DFT results

We ran DFT-r2SCAN on Ga3AlAsSb3 (Pmm2) and found that its lattice parameter a is 4.258 Å, its cell length b is 8.526 Å and its c-axis lattice parameter is 6.020 Å.

We ran DFT-r2SCAN on Ti5TaRu6 (Immm) and found that its lattice parameter a is 4.361 Å, its cell length b is 6.163 Å and its c-axis lattice parameter is 13.07 Å.

We ran DFT-PBEsol on K2MnCl4Br2 (I4/mmm) and found that its lattice parameter a is 6.914 Å, its c-axis lattice parameter is 9.813 Å, its calculated density is 3.078 g cm⁻³, its average nearest-neighbor distance is 2.560 Å and its mean nearest-neighbour (NN) distance of potassium for a coordination number of 12 is 3.465 Å.

We ran DFT-r2SCAN on Hf4InC2Te (Amm2) and found that its lattice parameter a is 13.93 Å, its cell length b is 3.407 Å, its c-axis lattice parameter is 5.906 Å, its calculated density is 11.61 g cm⁻³, its average nearest-neighbor distance is 2.478 Å and its mean nearest-neighbour (NN) distance of indium for a coordination number of 6 is 3.141 Å.

When Bi_Si in copper zinc silicon sulfide (Pmn2_1) (1 in every 4 substituted) is calculated with DFT-r2SCAN, the lattice parameter a is 7.427 Å, the cell length b is 6.496 Å, the c-axis lattice parameter is 6.198 Å, the mean distance between the dopant and its 4 nearest neighbours is 2.604 Å and the volumetric strain based on volume per atom is 4.333 %.

When La3Pd4Ga4 (Immm) is calculated with DFT-PBEsol, the lattice parameter a is 3.982 Å, the cell length b is 4.417 Å, the c-axis lattice parameter is 25.95 Å, the calculated density is 8.159 g cm⁻³, the average nearest-neighbor distance is 2.706 Å and the mean nearest-neighbour (NN) distance of palladium for a coordination number of 3 is 2.529 Å.

We ran DFT-PBEsol on Fe3Co2Ni3 (P3m1) and found that its lattice parameter a is 2.461 Å and its c-axis lattice parameter is 16.18 Å.

When K4InBr5 (I4/m) is calculated with DFT-r2SCAN, the lattice parameter a is 10.46 Å and the c-axis lattice parameter is 6.610 Å.

When Au_Co (next to 6 Co and 6 Ru) in Ru2IrCo2 (R3m) (dopant: Au, 12.5%) is calculated with DFT-PBEsol, the lattice parameter a is 2.637 Å, the c-axis lattice parameter is 31.76 Å, the mean distance between the dopant and its 12 nearest neighbours is 2.658 Å and the volumetric strain based on volume per atom is 2.663 %.

We ran DFT-r2SCAN on Cs2WSBr5 (I4mm) and found that its lattice parameter a is 7.586 Å and its c-axis lattice parameter is 10.76 Å.

We ran DFT-PBEsol on Nb_V in VPt3 (Pm-3m) (1 in every 8 substituted) and found that its lattice parameter a is 3.882 Å, its mean distance between the dopant and its 12 nearest neighbours is 2.755 Å and its volumetric strain based on volume per atom is 0.922 %.

We ran DFT-r2SCAN on Co_Ni in MgIrNiGa (F-43m) (1 in every 8 substituted) and found that its lattice parameter a is 5.983 Å, its mean distance between the dopant and its 8 nearest neighbours is 2.580 Å and its volumetric strain based on volume per atom is -0.261 %.

We ran DFT-PBEsol on VFe4Au (F-43m) (remark: doubtful) and found that its lattice parameter a is 6.621 Å.

When KTeOF3 (P2_1) is calculated with DFT-HSE06, the lattice parameter a is 6.149 Å, the cell length b is 4.867 Å and the c-axis lattice parameter is 7.900 Å.

We ran DFT-r2SCAN on magnesium sulphate (I-4) and found that its lattice parameter a is 5.185 Å and its c-axis lattice parameter is 7.582 Å.

When LiYMo3O8 (P3m1) is calculated with DFT-r2SCAN, the lattice parameter a is 5.775 Å and the c-axis lattice parameter is 5.183 Å. In the lab, LiYMo3O8 (P3m1) shows a = 5.781, c = 5.153 Å (powder diffraction).

We ran DFT-r2SCAN on W3Mo3Pt2 (P4mm) and found that its lattice parameter a is 3.954 Å and its c-axis lattice parameter is 7.927 Å.

We ran DFT-r2SCAN on BaLa2S4 (I-42d) and found that its lattice parameter a is 8.984 Å and its c-axis lattice parameter is 8.924 Å.

We ran DFT-HSE06 on AgInSTe (Cc) and found that its lattice parameter a is 8.790 Å, its cell length b is 8.808 Å, its c-axis lattice parameter is 7.359 Å, its calculated density is 5.450 g cm⁻³, its average nearest-neighbor distance is 2.588 Å and its conventional unit cell angle β is 125.1 °.

When Ni_Pd (site 2 of 4) in PtPd9Bi2 (P4/mmm) (1 in every 18 substituted) is calculated with DFT-r2SCAN, the lattice parameter a is 4.027 Å, the c-axis lattice parameter is 12.04 Å, the mean distance between the dopant and its 12 nearest neighbours is 2.845 Å and the volumetric strain based on volume per atom is -1.005 %.

When La_Ca (next to 6 As and 6 Cu) in Ca3Cu2Ni2As4 (P-3m1) (1 in every 9 substituted) is calculated with DFT-r2SCAN, the lattice parameter a is 4.057 Å, the c-axis lattice parameter is 14.77 Å, the mean distance between the dopant and its 12 nearest neighbours is 3.142 Å and the volumetric strain based on volume per atom is 0.766 %.

When AgCd2InSe4 (Fmm2) is calculated with DFT-HSE06, the lattice parameter a is 8.715 Å, the cell length b is 8.710 Å, the c-axis lattice parameter is 12.07 Å, the calculated density is 5.532 g cm⁻³, the average nearest-neighbor distance is 2.625 Å and the mean nearest-neighbour (NN) distance of indium for a coordination number of 4 is 2.600 Å.

We ran DFT-r2SCAN on F_O in Y2Sc6O (Fm-3m) (1 in every 4 substituted) and found that its lattice parameter a is 9.481 Å, its mean distance between the dopant and its 6 nearest neighbours is 2.375 Å and its volumetric strain based on volume per atom is 0.097 %.

We ran DFT-r2SCAN on HfTi3VN5 (Cm) and found that its lattice parameter a is 10.01 Å, its cell length b is 3.034 Å and its c-axis lattice parameter is 7.430 Å.

We ran DFT-r2SCAN on W substituting for Nb (next to 2 As and 4 P) in TaNb3As2P2 (P1) (1 in 9) and found that its lattice parameter a is 3.377 Å, its cell length b is 6.230 Å, its c-axis lattice parameter is 6.805 Å, its mean distance between the dopant and its 6 nearest neighbours is 2.544 Å and its volumetric strain based on volume per atom is -0.959 %.

We ran DFT-PBEsol on a (10-11) film of Ni2AuIn4 (thickness t ≈ 7 Å (ordered-cell indices)) and found that its lattice parameter a is 4.169 Å, its cell length b is 18.14 Å, its average nearest-neighbor distance is 2.589 Å and its thickness between the outermost atoms is 5.701 Å.

We ran DFT-r2SCAN on Pt_Al in A15 triniobium aluminide (dopant: Pt, 12.5%) and found that its lattice parameter a is 5.181 Å, its mean distance between the dopant and its 12 nearest neighbours is 2.905 Å and its volumetric strain based on volume per atom is -0.215 %.

When a (001) film of Hf2Ta3 (about 9 Å thick ({433} on the underlying cubic axes)) is calculated with DFT-PBEsol, the lattice parameter a is 4.737 Å, the cell length b is 13.81 Å, the average nearest-neighbor distance is 2.737 Å and the thickness between the outermost atoms is 7.916 Å.

We ran DFT-r2SCAN on CaMg6VO8 (P4/mmm) and found that its lattice parameter a is 4.331 Å and its c-axis lattice parameter is 8.576 Å.

When Ru3PtGa4 (R-3m) is calculated with DFT-r2SCAN, the lattice parameter a is 4.256 Å, the c-axis lattice parameter is 20.93 Å, the calculated density is 11.80 g cm⁻³, the average nearest-neighbor distance is 2.571 Å and the minimum nearest-neighbour distance is 2.547 Å.

We ran DFT-r2SCAN on Zr3Al2 (P4_2/mnm) and found that its lattice parameter a is 7.656 Å, its c-axis lattice parameter is 6.985 Å, its calculated density is 5.315 g cm⁻³, its average nearest-neighbor distance is 2.783 Å and its minimum nearest-neighbour distance is 2.617 Å. Measurements on it find a = 7.645, c = 7.012 Å (tetragonal) and a density of 5.34 g/cm³ (X-ray density).

We ran DFT-r2SCAN on Cd_Ga (next to 6 Ga, 1 Pd and 7 Ru) in Ru5PdGa6 (C2/m) (1 in every 12 substituted) and found that its lattice parameter a is 7.418 Å, its cell length b is 12.80 Å, its c-axis lattice parameter is 4.281 Å, its mean distance between the dopant and its 14 nearest neighbours is 2.827 Å and its volumetric strain based on volume per atom is 1.850 %.